Simulation summary

* Pd9In2Sn (P-3m1): revTPSS (remark: doubtful: it includes the strain energy of another functional's geometry) mixing enthalpy with respect to Pm-3m Pd3Sn and Pm-3m Pd3In 0.570 meV/atom